Relaxed structures from a DFT study of interstitial Pt in GaAl7N8 (Cm)

They can include metastable forms and reference structures, such as a clean host or a free molecule. Learned potentials proposed many of the starting structures, and made any amorphous part.

A periodic cell (Al28Ga4N32Pt, charge +1, atomic moments summing to 0.8 μB), relaxed in r2SCAN with forces of up to 0.41 eV/Å left:
65
Lattice="-5.0094 -6.2314 -5.3961 5.0094 -6.2314 5.3961 -5.0098 -6.2314 5.3975" pbc="T T T"
Al -5.052 -7.768 -2.726
N -4.453 -9.354 -1.905
Al -2.52 -9.306 -1.829
N -4.489 -6.19 -1.846
Al -2.55 -6.23 -1.812
Al -2.515 -3.153 -1.751
Ga -5.227 -9.492 -0.114
N -7.162 -9.385 -0.054
N -6.942 -12.434 0.015
Al -5.044 -12.443 0.013
N -1.976 -12.414 0.021
Ga -0.037 -12.448 -0.002
N -1.781 -9.317 -0.035
N -1.855 -6.222 -0.015
N -1.922 -3.115 0.026
Al -0.027 -3.078 0.002
Pt -3.439 -7.854 0.305
Al -7.57 -10.929 0.927
N -4.435 -10.91 0.901
N 0.582 -10.881 0.919
Al -2.528 -10.836 0.893
N 0.516 -7.791 0.947
Al -2.538 -4.683 0.899
N 0.576 -4.593 0.914
N 0.583 -1.561 0.906
N -5.272 -7.708 0.955
Al -1.387 -7.747 1.099
Al -5.056 -14.001 2.65
N -6.945 -13.992 2.672
N -1.932 -13.997 2.68
N -6.929 -10.896 2.703
Al -5.04 -10.857 2.671
Al -0.047 -10.865 2.673
N -1.938 -10.831 2.672
N -1.94 -4.681 2.68
Al -0.052 -4.671 2.665
Al -5.171 -7.76 2.796
N -1.672 -7.762 2.887
Al 0.262 -7.769 2.904
N -4.436 -15.561 3.504
Al -2.559 -15.567 3.509
N -4.408 -12.438 3.458
Al -2.533 -12.414 3.506
N -4.409 -6.229 3.55
N 0.637 -9.409 3.609
N -4.448 -9.302 3.586
Al -2.518 -9.291 3.594
Al -2.494 -6.228 3.606
N 0.604 -6.127 3.644
Al 2.47 -6.141 3.639
Al -4.826 -15.625 5.309
Ga -4.825 -12.354 5.287
N -2.102 -12.346 5.327
Al -0.202 -12.327 5.308
N -1.993 -9.311 5.403
Ga -0.051 -9.334 5.407
Al -2.317 -13.977 6.301
N 0.571 -10.938 6.287
Al -2.561 -10.829 6.312
Al -2.54 -7.755 6.287
Al 2.477 -7.769 6.282
N 0.586 -7.743 6.284
N -1.916 -10.877 8.088
Al -0.023 -10.912 8.063
N -2.097 -13.991 8.208

A periodic cell (Al28Ga4N32Pt), relaxed in r2SCAN with forces of up to 0.36 eV/Å left:
65
Lattice="-5.0094 -6.2314 -5.3961 5.0094 -6.2314 5.3961 -5.0098 -6.2314 5.3975" pbc="T T T"
Al -5.027 -7.722 -2.771
Al -2.737 -9.376 -2.003
N -4.601 -9.343 -1.957
Al -7.32 -9.322 -1.909
N -4.426 -6.223 -1.8
Al -2.535 -6.241 -1.807
Pt -0.874 -9.065 -0.704
N -1.968 -12.407 -0.005
N -7.03 -9.348 0.026
Ga -4.867 -9.329 -0.009
N -2.708 -9.333 0.021
N -1.994 -6.231 -0.001
N -1.916 -3.097 0.001
Al -2.642 -10.926 0.918
Al -2.655 -7.73 0.923
Al -2.521 -4.651 0.878
N 0.579 -4.661 0.853
N 0.58 -1.573 0.857
Al -7.253 -11.053 0.99
N -4.576 -10.995 0.957
N 0.869 -11.003 1.033
N -4.587 -7.663 0.967
N 0.864 -7.721 1.032
N -7 -13.985 2.589
N -1.88 -13.953 2.642
N -1.892 -10.884 2.646
N -1.899 -4.7 2.647
Al -0.037 -4.723 2.616
Al -5.012 -13.996 2.678
Al 0.024 -10.895 2.686
N -1.9 -7.772 2.651
Al 0.021 -7.778 2.684
N -6.868 -10.905 2.797
Al -5.007 -10.899 2.768
Al -5.011 -7.752 2.774
N -4.19 -15.553 3.483
Al -2.497 -9.33 3.542
N 0.614 -9.337 3.55
N -4.372 -12.459 3.551
Al -2.489 -12.442 3.558
N -4.39 -9.329 3.585
Al 2.51 -9.334 3.61
N -4.388 -6.178 3.565
Al -2.499 -6.215 3.562
N 0.593 -6.213 3.584
Al 2.485 -6.203 3.587
N -1.877 -12.401 5.325
N -1.972 -9.341 5.343
N -1.867 -6.284 5.321
Ga -5.009 -18.612 5.395
Ga -5.021 -12.566 5.378
Al -0.009 -12.386 5.371
Al -5.027 -9.345 5.374
Ga -0.023 -9.33 5.384
Al 0 -6.274 5.355
Al -3.93 -15.618 5.596
Al -2.548 -10.903 6.213
Al -2.55 -7.782 6.207
N 0.602 -10.897 6.309
N 0.616 -7.755 6.295
Al 2.505 -7.766 6.269
Al -2.262 -13.878 6.375
N -1.969 -10.928 7.994
Al -0.017 -10.864 8.098
N -1.861 -13.999 8.187

A periodic cell (Al28Ga4N32Pt, charge -2), relaxed in r2SCAN with forces of up to 0.39 eV/Å left:
65
Lattice="-5.0094 -6.2314 -5.3961 5.0094 -6.2314 5.3961 -5.0098 -6.2314 5.3975" pbc="T T T"
Al -5.03 -7.786 -2.653
N -4.401 -9.346 -1.832
Al -2.517 -9.338 -1.795
N -4.467 -6.202 -1.797
Al -2.553 -6.14 -1.808
Ga -0.031 -12.457 0.027
N -7.007 -9.341 0.01
Ga -5.063 -9.346 -0.023
N -1.903 -9.347 0.003
N -1.941 -6.226 -0.04
Ga -0.024 -6.234 0.027
Al -0.001 -9.342 0.051
N -1.705 -3.118 0.096
N -4.408 -10.922 0.815
Al -2.551 -10.93 0.817
N -4.405 -7.773 0.813
Al -2.548 -7.763 0.816
Al -7.52 -10.924 0.906
Al -2.446 -4.692 0.929
N 0.601 -10.869 0.958
N 0.607 -7.82 0.962
N 0.565 -4.732 1.006
N 0.552 -1.499 1.004
N -6.769 -10.994 2.596
Al -4.871 -11.013 2.608
N -2.085 -11.016 2.6
Al -4.861 -7.664 2.604
N -2.084 -7.675 2.6
Al -0.152 -10.953 2.673
Al -0.147 -7.74 2.676
Al -0.013 -4.678 2.745
N -6.984 -13.977 2.753
Al -5.071 -14.009 2.761
N -1.898 -14.044 2.755
N -1.89 -4.648 2.756
Al -6.581 -9.329 3.472
N -4.68 -9.339 3.45
Al -2.222 -9.344 3.533
N -0.321 -9.344 3.504
Al -2.546 -15.578 3.606
N -4.395 -12.489 3.635
Al -2.534 -12.503 3.609
N 0.551 -6.267 3.602
Al 2.462 -6.299 3.585
N -4.396 -6.191 3.639
Al -2.535 -6.186 3.609
N -4.444 -15.573 3.656
Pt 1.419 -9.423 4.429
N -2.712 -9.337 5.284
N -1.912 -12.425 5.394
Al -0.002 -12.432 5.404
Al -4.655 -9.348 5.41
N -1.914 -6.259 5.395
Al -0.005 -6.261 5.404
N 3.058 -6.241 5.357
Ga -0.296 -9.331 6.098
Al -2.506 -13.991 6.306
Al -2.546 -10.88 6.324
Al -2.562 -7.794 6.324
Al 2.558 -7.781 6.321
N 0.734 -11.176 6.516
N 0.725 -7.532 6.504
N -1.754 -13.909 7.996
N -1.975 -10.931 8.155
Al -0.063 -10.902 8.154

A periodic cell (Al28Ga4N32Pt, charge +2), relaxed in r2SCAN with forces of up to 0.17 eV/Å left:
65
Lattice="-5.0094 -6.2314 -5.3961 5.0094 -6.2314 5.3961 -5.0098 -6.2314 5.3975" pbc="T T T"
Al -5.057 -7.765 -2.735
N -4.446 -9.347 -1.902
Al -2.52 -9.307 -1.855
N -4.489 -6.19 -1.852
Al -2.557 -6.229 -1.851
Al -2.512 -3.157 -1.751
Ga -5.224 -9.508 -0.142
Ga -0.033 -12.451 -0.005
N -6.942 -12.427 0.019
Al -5.043 -12.44 0.018
N -1.971 -12.408 0.021
N -7.146 -9.368 -0.045
N -1.83 -9.266 -0.029
N -1.921 -6.29 -0.01
N -1.923 -3.129 0.025
Al -0.029 -3.082 -0.001
Pt -3.408 -7.808 0.323
Al -7.573 -10.925 0.927
N -4.432 -10.893 0.899
N 0.574 -10.871 0.91
Al -2.533 -10.846 0.903
N -5.206 -7.713 0.932
Al -2.553 -4.682 0.909
N 0.561 -4.606 0.911
N 0.581 -1.565 0.902
N 0.527 -7.796 0.956
Al -1.347 -7.761 1.139
Al -5.059 -14.002 2.642
N -6.947 -13.993 2.665
N -1.935 -13.998 2.678
N -6.929 -10.897 2.702
Al -5.041 -10.852 2.671
Al -0.048 -10.86 2.666
N -1.939 -10.834 2.676
N -1.941 -4.68 2.683
Al -0.053 -4.675 2.667
Al -5.167 -7.761 2.809
N -1.665 -7.764 2.905
Al 0.272 -7.768 2.934
N -4.44 -15.56 3.504
Al -2.56 -15.563 3.506
N -4.421 -12.439 3.46
Al -2.541 -12.42 3.501
N -4.408 -6.23 3.545
N 0.641 -9.415 3.614
N -4.447 -9.303 3.584
Al -2.52 -9.295 3.603
Al -2.494 -6.226 3.612
Al 2.477 -6.141 3.64
N 0.611 -6.122 3.651
Al -4.818 -15.614 5.302
Ga -4.801 -12.373 5.29
N -2.104 -12.36 5.336
Al -0.22 -12.294 5.273
N -1.996 -9.319 5.407
Ga -0.052 -9.33 5.41
Al -2.341 -13.976 6.311
N 0.563 -10.945 6.285
Al -2.566 -10.831 6.317
Al -2.542 -7.756 6.279
Al 2.479 -7.771 6.279
N 0.589 -7.74 6.282
N -1.917 -10.876 8.089
Al -0.025 -10.915 8.063
N -2.081 -13.993 8.199

A periodic cell (Al28Ga4N32Pt, charge +2, atomic moments summing to 1.6 μB), relaxed in r2SCAN with forces of up to 0.21 eV/Å left:
65
Lattice="-5.0094 -6.2314 -5.3961 5.0094 -6.2314 5.3961 -5.0098 -6.2314 5.3975" pbc="T T T"
Al -5.056 -7.767 -2.724
N -4.45 -9.342 -1.866
Al -2.499 -9.331 -1.864
N -4.481 -6.203 -1.803
Al -2.529 -6.205 -1.849
Al -2.507 -3.14 -1.761
Ga -5.266 -9.485 -0.08
Ga -0.039 -12.458 -0.001
N -6.936 -12.431 0.014
Al -5.037 -12.438 0.024
N -1.977 -12.422 0.014
N -7.189 -9.37 -0.045
N -1.793 -9.33 -0.025
N -1.86 -6.207 -0.018
N -1.921 -3.11 0.018
Al -0.028 -3.072 0.001
Pt -3.369 -7.826 0.082
Al -7.577 -10.935 0.926
N -4.432 -10.887 0.905
Al -2.527 -10.861 0.902
N 0.576 -10.894 0.934
N -5.141 -7.724 0.918
Al -2.539 -4.662 0.905
N 0.573 -4.584 0.929
N 0.587 -1.563 0.914
N 0.502 -7.791 0.958
Al -1.393 -7.75 1.096
N -6.94 -13.992 2.666
Al -5.051 -14 2.655
N -1.933 -13.998 2.684
N -6.924 -10.883 2.692
Al -5.035 -10.85 2.676
Al -0.045 -10.865 2.691
N -1.934 -10.844 2.683
N -1.938 -4.674 2.686
Al -0.053 -4.672 2.685
Al -5.146 -7.761 2.779
N -1.716 -7.765 2.865
Al 0.218 -7.769 2.922
N -4.449 -15.563 3.517
Al -2.568 -15.564 3.508
N -4.418 -12.434 3.474
Al -2.541 -12.423 3.511
N 0.639 -9.399 3.613
N -4.443 -9.3 3.585
Al -2.523 -9.302 3.601
N -4.407 -6.232 3.55
Al -2.5 -6.221 3.611
Al 2.476 -6.158 3.63
N 0.604 -6.137 3.648
Al -4.813 -15.636 5.323
N -2.114 -12.373 5.348
Ga -4.83 -12.34 5.301
Al -0.241 -12.306 5.338
N -1.986 -9.319 5.403
Ga -0.043 -9.328 5.418
Al -2.428 -13.985 6.307
N 0.574 -10.942 6.297
Al -2.565 -10.83 6.315
Al -2.535 -7.756 6.279
Al 2.479 -7.77 6.283
N 0.591 -7.738 6.294
N -1.914 -10.891 8.081
Al -0.021 -10.916 8.072
N -2.057 -13.992 8.165

A periodic cell (Al28Ga4N32Pt, charge +1, atomic moments summing to 0.8 μB), relaxed in r2SCAN with forces of up to 0.50 eV/Å left:
65
Lattice="-5.0094 -6.2314 -5.3961 5.0094 -6.2314 5.3961 -5.0098 -6.2314 5.3975" pbc="T T T"
Al -5.023 -7.73 -2.762
Al -2.684 -9.339 -1.973
Al -7.332 -9.311 -1.928
N -4.565 -9.343 -1.944
N -4.431 -6.226 -1.798
Al -2.541 -6.224 -1.803
Pt -0.857 -8.834 -0.384
N -1.964 -12.412 -0.018
N -7.016 -9.372 0.004
N -2.68 -9.35 0.003
Ga -4.895 -9.336 -0.023
N -2.009 -6.196 0.002
N -1.91 -3.087 -0.01
N -4.573 -10.997 0.936
Al -2.645 -10.953 0.926
N 0.768 -7.804 0.907
N 0.598 -4.652 0.872
Al -2.531 -4.627 0.875
N 0.594 -1.589 0.87
Al -7.215 -11.093 1
N 0.886 -11.058 1.02
N -4.583 -7.68 0.952
Al -2.692 -7.678 0.955
N -6.964 -13.985 2.618
N -1.885 -13.953 2.644
N -1.895 -10.881 2.643
N -1.909 -4.686 2.649
Al -0.035 -4.713 2.628
Al -5.01 -13.989 2.672
Al 0.024 -10.906 2.671
N -1.917 -7.769 2.659
Al -0.003 -7.801 2.653
N -6.859 -10.902 2.795
Al -4.999 -10.892 2.755
Al -5.036 -7.755 2.755
N -4.369 -12.453 3.541
Al -2.504 -9.329 3.55
N 0.612 -9.343 3.525
N 0.595 -6.232 3.546
N -4.26 -15.554 3.562
Al -2.487 -12.433 3.562
N -4.402 -9.321 3.579
Al 2.504 -9.332 3.598
N -4.395 -6.188 3.559
Al -2.5 -6.217 3.569
Al 2.488 -6.193 3.576
N -1.895 -12.402 5.343
N -1.966 -9.345 5.346
N -1.853 -6.306 5.32
Al 0.013 -6.293 5.335
Ga -5.007 -18.661 5.391
Ga -5.031 -12.468 5.354
Al -0.019 -12.388 5.372
Al -5.019 -9.343 5.374
Ga -0.022 -9.331 5.365
Al -3.868 -15.763 5.506
Al -2.523 -10.887 6.246
Al -2.534 -7.795 6.222
Al -2.307 -13.907 6.327
N 0.596 -10.892 6.311
N 0.625 -7.768 6.295
Al 2.509 -7.766 6.262
N -1.929 -10.881 8.047
N -1.903 -13.992 8.139
Al -0.008 -10.873 8.092

A periodic cell (Al28Ga4N32Pt, charge +4), relaxed in r2SCAN with forces of up to 0.44 eV/Å left:
65
Lattice="-5.0094 -6.2314 -5.3961 5.0094 -6.2314 5.3961 -5.0098 -6.2314 5.3975" pbc="T T T"
Al -5 -7.744 -2.686
N -4.43 -9.299 -1.83
Al -2.531 -9.294 -1.805
N -4.456 -6.216 -1.758
Al -2.555 -6.217 -1.794
N -1.819 -9.197 -0.07
N -1.872 -3.2 -0.064
N -1.964 -12.443 0.007
N -7.007 -9.305 0
Ga -5.01 -9.302 0
N -1.955 -6.207 -0.021
Al -4.967 -6.205 0.069
Ga -0.03 -6.163 0.069
Al -1.6 -10.728 0.804
Al -7.588 -10.863 0.879
N 0.398 -10.806 0.896
Al -2.512 -7.757 0.901
N -4.395 -7.749 0.938
N 0.652 -7.728 0.923
Al -2.514 -4.674 0.9
N 0.629 -4.607 0.925
N 0.553 -1.592 0.927
N -4.69 -10.979 0.966
Pt -3.236 -12.255 1.706
N -6.961 -13.972 2.674
Al -5.107 -14.021 2.705
N -1.949 -13.906 2.664
N -7.079 -10.872 2.688
N -1.902 -10.88 2.717
Al -5.042 -7.751 2.699
N -1.918 -7.758 2.681
Al -0.032 -7.735 2.686
N -1.912 -4.615 2.679
Al -0.021 -4.619 2.694
Al 0.1 -10.88 2.791
Al -5.218 -10.787 2.759
N -4.404 -15.514 3.545
N -4.38 -12.392 3.494
N -4.425 -6.186 3.519
Al -2.536 -6.189 3.531
Al -2.532 -15.556 3.577
N -4.452 -9.309 3.587
Al -2.568 -9.269 3.582
N 0.577 -9.281 3.57
Al 2.461 -9.303 3.584
N 0.534 -6.183 3.587
Al 2.422 -6.17 3.571
Al -2.376 -12.427 3.866
Al -4.911 -15.379 5.307
Ga -4.891 -6.289 5.332
Al -0.212 -6.194 5.283
Al -4.985 -9.362 5.38
Ga -0.052 -9.357 5.368
N -1.976 -9.307 5.391
N -2.076 -6.203 5.364
N -1.847 -12.418 5.555
Al 2.626 -7.967 6.178
N 0.611 -10.867 6.327
Al -2.563 -7.768 6.295
N 0.626 -7.628 6.309
Al -2.481 -13.983 6.374
Al -2.502 -10.848 6.368
Al -0.032 -10.853 8.097
N -1.921 -10.85 8.146
N -1.927 -13.977 8.159

A periodic cell (Al28Ga4N32Pt, charge +3, atomic moments summing to 0.9 μB), relaxed in r2SCAN with forces of up to 0.26 eV/Å left:
65
Lattice="-5.0094 -6.2314 -5.3961 5.0094 -6.2314 5.3961 -5.0098 -6.2314 5.3975" pbc="T T T"
Al -4.963 -7.831 -2.684
Al -7.378 -9.385 -1.951
N -4.378 -9.367 -1.802
Al -2.452 -9.375 -1.783
Al -2.447 -6.301 -1.766
Al -2.451 -3.142 -1.778
N -4.34 -6.351 -1.716
Al -5.016 -12.494 0.042
N -1.933 -12.471 0.041
N -7.096 -9.363 -0.004
Ga -4.998 -9.376 0.012
N -1.932 -6.27 0.027
Al -5.004 -6.228 0.039
Ga 0.007 -6.213 0.008
N -1.895 -3.138 0.014
Al 0.014 -3.127 0.038
Ga -0.003 -0.031 -0.003
N -2.197 -9.38 0.093
Al -2.652 -11.015 0.936
Al -2.67 -7.735 0.884
Al -2.475 -4.695 0.894
N 0.643 -4.647 0.94
N 0.634 -1.591 0.939
Al -7.383 -10.996 0.973
N -4.516 -10.969 0.976
N 0.651 -10.903 0.953
N -4.529 -7.769 0.971
N 0.791 -7.709 0.961
Pt -0.71 -9.363 1.553
N -6.869 -14.061 2.719
Al -4.979 -14.047 2.691
N -1.838 -14.027 2.688
N -1.908 -10.973 2.749
N -1.85 -7.871 2.653
N -1.829 -4.739 2.676
Al 0.056 -4.67 2.708
Al 0.086 -11.121 2.845
N -6.909 -10.948 2.759
Al -5.015 -10.937 2.771
Al -5.006 -7.811 2.778
Al 0.205 -7.618 2.803
N -4.282 -15.598 3.501
N 0.607 -9.37 3.493
N -4.375 -12.503 3.579
Al -2.497 -12.542 3.637
N -4.418 -9.373 3.633
N -4.341 -6.25 3.571
Al -2.461 -6.24 3.601
Al -2.551 -9.405 3.677
Al 2.567 -6.196 3.65
N 0.668 -6.147 3.688
Al -4.061 -15.527 5.279
N -1.868 -12.437 5.403
N -1.937 -9.362 5.419
Ga -0.011 -9.359 5.425
N -1.901 -6.281 5.396
Al -2.481 -10.909 6.331
N 0.646 -10.944 6.304
Al -2.492 -7.823 6.329
N 0.639 -7.779 6.305
Al 2.53 -7.815 6.299
Al -2.301 -13.939 6.385
N -1.846 -10.915 8.118
Al 0.046 -10.926 8.091
N -1.885 -14.019 8.185

A periodic cell (Al28Ga4N32Pt, charge +1, atomic moments summing to 0.8 μB), relaxed in r2SCAN with forces of up to 0.31 eV/Å left:
65
Lattice="-5.0094 -6.2314 -5.3961 5.0094 -6.2314 5.3961 -5.0098 -6.2314 5.3975" pbc="T T T"
Al -4.996 -7.753 -2.725
N -4.375 -9.28 -1.845
Al -2.492 -9.278 -1.833
N -4.382 -6.219 -1.824
Al -2.487 -6.179 -1.844
N -6.972 -9.297 -0.055
N -1.892 -9.341 -0.051
N -1.919 -6.139 -0.059
N -1.873 -3.071 -0.052
N -6.892 -12.413 0.046
N -1.95 -12.415 -0.039
Ga -5.002 -9.285 -0.008
Al -5.01 -12.403 0.056
N 0.448 -7.786 0.799
Al -2.271 -7.736 0.786
N -4.382 -10.862 0.92
Al -2.493 -10.862 0.877
Al -7.496 -10.844 0.892
N 0.639 -10.849 0.871
N -4.223 -7.708 0.897
Al -2.48 -4.619 0.871
N 0.63 -4.608 0.923
N 0.625 -1.558 0.887
N -1.827 -10.954 2.618
Al 0.033 -10.943 2.64
N -1.868 -4.586 2.643
N -6.89 -13.963 2.688
Al -4.998 -13.994 2.675
N -1.88 -14.002 2.653
Al -4.968 -10.852 2.698
N -6.888 -10.828 2.687
N -1.933 -7.796 2.711
Al 0.215 -7.757 2.683
N 2.315 -7.757 2.704
Al 0 -4.57 2.675
Al -3.825 -7.939 2.807
N -4.408 -15.566 3.544
Al -2.51 -15.535 3.535
Al -2.491 -12.451 3.512
N -4.375 -12.442 3.502
N -4.214 -6.197 3.544
N 0.479 -9.4 3.581
Al 2.403 -9.373 3.617
Al -2.252 -6.1 3.624
N 0.432 -6.114 3.633
Al 2.335 -6.077 3.642
N -4.129 -9.487 3.682
Al -2.199 -9.512 3.687
Al -5.02 -15.596 5.322
Ga -5.002 -12.359 5.317
N -1.933 -12.405 5.311
Ga -4.997 -6.217 5.348
Al 0.03 -12.416 5.368
Al -4.956 -9.323 5.364
N -1.881 -9.316 5.482
Ga 0.036 -9.309 5.454
Al -2.682 -13.98 6.116
Al -2.5 -10.877 6.304
N 0.649 -10.908 6.301
Al 2.541 -7.75 6.26
Al -2.493 -7.746 6.304
N 0.655 -7.706 6.302
Pt -0.853 -13.498 7.714
Al 0.016 -10.902 8.063
N -1.918 -10.846 8.1

A periodic cell (Al28Ga4N32Pt, charge +1, atomic moments summing to 0.8 μB), relaxed in r2SCAN with forces of up to 0.24 eV/Å left:
65
Lattice="-5.0094 -6.2314 -5.3961 5.0094 -6.2314 5.3961 -5.0098 -6.2314 5.3975" pbc="T T T"
Ga -5.024 -6.263 -5.3
Al -4.974 -7.822 -2.663
Al -2.53 -6.225 -1.853
N -4.422 -6.226 -1.822
Al -2.493 -3.138 -1.826
N -4.092 -9.167 -1.708
Al -2.162 -9.164 -1.677
N -1.996 -6.266 -0.054
N -6.951 -9.367 -0.021
Ga -4.983 -9.35 -0.008
Al -5.009 -6.295 -0.036
Al 0.011 -3.152 0.031
N -1.918 -3.145 -0.017
N -1.945 -12.488 0.069
N -1.841 -9.352 0.126
Al 0.025 -9.355 0.091
Al -2.688 -4.682 0.753
Al -7.487 -10.926 0.898
N -4.396 -10.938 0.922
Al -2.503 -10.915 0.937
N 0.647 -10.896 0.936
Al -2.517 -7.8 0.94
N 0.638 -7.819 0.938
N 0.772 -4.671 0.931
N -4.396 -7.765 0.953
N 0.617 -1.635 0.956
Pt -0.872 -5.156 2.376
N -6.842 -13.939 2.649
N -1.886 -14.078 2.72
Al -4.986 -13.954 2.668
N -6.9 -10.912 2.689
Al -5.008 -10.919 2.706
N -1.89 -10.929 2.717
Al 0.003 -10.903 2.706
Al -5.018 -7.866 2.707
N -1.932 -7.83 2.738
Al 0.002 -7.769 2.696
N -2.717 -4.655 2.731
Al 1.182 -4.495 2.833
N 0.625 -9.332 3.535
Al -2.645 -15.514 3.65
N -4.355 -12.451 3.564
Al -2.468 -12.488 3.586
N -4.42 -9.391 3.623
Al -2.528 -9.393 3.593
N -4.555 -6.324 3.632
N 0.755 -6.231 3.605
N -4.586 -15.502 3.653
Al -2.665 -6.357 3.681
Al 2.721 -6.345 3.651
Ga -0.027 -9.296 5.344
Ga -5.008 -12.496 5.388
N -1.878 -12.538 5.371
N -1.956 -9.333 5.376
N -1.905 -6.256 5.393
Al 0.017 -6.218 5.384
Al -2.288 -10.947 6.208
N 0.439 -10.938 6.227
Al -2.491 -14.046 6.301
Al -2.504 -7.803 6.307
N 0.635 -7.756 6.297
Al 2.518 -7.833 6.319
N -1.878 -14.08 8.071
N -1.943 -10.888 8.135
Al 0.201 -10.918 8.109

A periodic cell (Al28Ga4N32Pt), relaxed in r2SCAN with forces of up to 0.26 eV/Å left:
65
Lattice="-5.0094 -6.2314 -5.3961 5.0094 -6.2314 5.3961 -5.0098 -6.2314 5.3975" pbc="T T T"
Al -5.058 -7.802 -2.608
N -4.404 -9.354 -1.796
Al -2.511 -9.343 -1.793
Al -2.527 -6.292 -1.775
Al -2.277 -3.112 -1.807
N -4.391 -6.297 -1.734
Al -5.017 -12.454 0.027
N -1.916 -9.351 0.007
N -6.944 -9.34 0.002
Ga -5.001 -9.345 0.04
N -1.965 -6.225 0.003
Ga -0.024 -6.206 -0.01
N -2.106 -3.121 0.125
Al -0.234 -3.15 0.203
Al -7.518 -10.92 0.829
N 0.646 -10.885 0.815
N 0.64 -7.81 0.818
Al -2.482 -10.909 0.919
Al -2.489 -7.794 0.919
N -4.394 -10.934 0.964
N -4.404 -7.748 0.958
Al -2.551 -4.728 0.977
N 0.548 -4.67 1.017
N 0.528 -1.574 1.025
Al 0.258 -11.059 2.608
N -7.096 -11.001 2.647
N -1.65 -11.029 2.591
N -1.657 -7.711 2.589
Al 0.24 -7.658 2.616
N -6.912 -14.032 2.715
Al -5.02 -14.004 2.728
Al -5.152 -10.952 2.673
Al -5.163 -7.729 2.67
N -1.935 -14.021 2.756
N -1.936 -4.697 2.754
Al -0.047 -4.676 2.782
Al -1.418 -9.392 3.399
N 0.525 -9.356 3.52
N -4.423 -6.239 3.545
N -4.434 -15.57 3.587
Al -2.537 -15.589 3.609
N -4.4 -12.419 3.553
Al -2.482 -12.398 3.586
N -5.296 -9.351 3.554
Al -2.496 -6.333 3.6
Al 2.476 -6.163 3.612
N 0.612 -6.178 3.661
Pt -3.435 -9.097 4.221
Al -5.019 -15.579 5.375
Al -0.015 -12.46 5.418
N -1.913 -12.421 5.384
N -1.9 -6.251 5.396
Ga 4.984 -6.261 5.383
N 3.043 -6.239 5.39
N -1.777 -9.333 5.479
Ga 0.182 -9.335 5.491
Al -2.515 -13.992 6.225
Al -2.531 -10.882 6.301
Al -2.527 -7.783 6.314
N 0.595 -10.972 6.358
N 0.611 -7.707 6.364
Al 2.475 -7.74 6.369
N -2.092 -13.915 8.039
N -1.912 -10.879 8.102
Al -0.023 -10.896 8.118

A periodic cell (Al28Ga4N32Pt), relaxed in r2SCAN with forces of up to 0.44 eV/Å left:
65
Lattice="-5.0094 -6.2314 -5.3961 5.0094 -6.2314 5.3961 -5.0098 -6.2314 5.3975" pbc="T T T"
Al -5.044 -7.769 -2.708
N -4.479 -9.373 -1.922
Al -2.526 -9.302 -1.817
N -4.473 -6.199 -1.814
Al -2.517 -3.142 -1.751
Al -2.539 -6.239 -1.744
Ga -5.285 -9.578 -0.126
N -7.192 -9.392 -0.051
N -1.737 -9.356 -0.06
N -6.952 -12.437 0.011
N -1.988 -12.404 0.022
Ga -0.048 -12.438 0
N -1.759 -6.092 -0.027
N -1.919 -3.078 0.028
Al -0.022 -3.064 0.005
Pt -3.475 -8.203 0.363
N -4.471 -10.987 0.908
Al -7.582 -10.938 0.942
N 0.581 -10.882 0.932
Al -2.548 -10.817 0.892
N 0.487 -7.765 0.931
Al -2.511 -4.658 0.888
N 0.615 -4.558 0.921
N 0.582 -1.547 0.914
N -5.292 -7.662 0.965
Al -1.462 -7.63 1.026
Al -0.049 -4.681 2.648
N -6.944 -13.986 2.683
Al -5.053 -14 2.659
N -1.928 -13.989 2.684
N -6.941 -10.896 2.712
Al -5.053 -10.87 2.675
Al -0.042 -10.876 2.686
N -1.933 -10.827 2.668
N -1.939 -4.668 2.682
Al -5.163 -7.755 2.776
Al 0.23 -7.772 2.849
N -1.686 -7.734 2.855
N -4.436 -15.56 3.511
Al -2.566 -15.56 3.51
N -4.391 -12.439 3.454
Al -2.524 -12.402 3.51
N 0.631 -9.398 3.598
N -4.454 -9.304 3.588
Al -2.52 -9.271 3.564
N -4.41 -6.224 3.559
Al -2.5 -6.22 3.6
N 0.596 -6.143 3.632
Al 2.465 -6.143 3.634
Al -4.836 -15.608 5.332
Al -0.154 -12.371 5.347
Ga -4.806 -12.311 5.287
N -2.087 -12.326 5.316
N -1.986 -9.292 5.387
Ga -0.045 -9.344 5.399
Al -0.048 -6.254 5.397
Al -2.249 -13.963 6.3
N 0.595 -10.937 6.29
Al -2.537 -10.817 6.303
Al -2.542 -7.75 6.296
N 0.586 -7.763 6.289
Al 2.476 -7.752 6.286
N -1.913 -10.873 8.084
Al -0.019 -10.91 8.064
N -2.097 -13.987 8.215
